DFT results

Task: estimate the r2SCAN meta-GGA result for Li on Zr's site in monoclinic ZrO2 in P21/c (charge -1, C1 symmetry).
Answer: mean distance from Li to 2 O neighbours (for the defect's Li) 1.991 Å, bond length O-O (at the defect) 1.480 Å and net spin moment 0 μB